Simulation summary

When the aqueous reaction SiF(OH)2(CH3) + HF → CH4 + SiF2(OH)2 (undissociated molecules at 1 mol/L in pure water, no explicit solvent) is calculated with LC-ωPBE-D3(BJ)/SMD//B3LYP-D4 (remark: checked against only a few measurements; the continuum hydrates HF too weakly), the ΔrG(25 °C) is -116.3 kJ mol⁻¹. We ran r2SCAN-D4//ωB97X-D3(BJ) on an intermediate minimum on the potential energy surface for the gas-phase ligand exchange TiI4 + AlCl3 → TiClI3 + AlCl2I (in the singlet state, with the new bonds and those yet to be cleaved) (remark: not checked against measurements) and found that its ΔH_298 with respect to the isolated reactants is -40.1 kJ mol⁻¹. We ran B3LYP-D4/C-PCM on the second intermediate in the aqueous cleavage of the Si-O bond of Si(C2H5)(OH)2-OSiH3 (a cluster model of a low-k film or a silane's monolayer) by HF (3 further explicit waters, etchant at 1 mol/L, associative path; at this point: adduct) and found that its Si(central)–O(leaving) bond length is 2.011 Å, its new-bond length d(Si–F) is 1.704 Å and its new bond–leaving group bond angle is 173 °. When gaseous OsI (name: osmium monoiodide) is calculated with ωB97X-D3(BJ), the Hirshfeld atomic charge of Os is 0.14 e, the Hirshfeld atomic charge of I is -0.14 e, the Hirshfeld Nα − Nβ for the Os atom is 2.90 and the Hirshfeld Nα − Nβ for the I atom is 0.10.